DFT results

formula & method & remark & reaction energy (each species adsorbed separately) [eV] \\
\hline
surface step NH3* + Br* → NH2* + HBr* on the (110) face of molybdenum & RPBE//rev-vdW-DF2 & not checked against measurements & 1.83 \\
the reaction CH3CH* → CH3C* + H* on Ru(10-11) & r²SCAN+rVV10//rev-vdW-DF2 & not checked against measurements & -1.03 \\